DFT results

According to B3LYP-D4/C-PCM, W-O acid hydrolysis TS with H3O⁺ in water, WO2(OH)-OWO2OH cluster model of WO3 (1 further explicit water, etchant at 1 mol/L, hydrolysis; at this point: W-O breaks) has a tungsten–oxygen separation along the bond to the leaving group of 2.656 Å and an absolute value of the imaginary frequency of 42 cm⁻¹.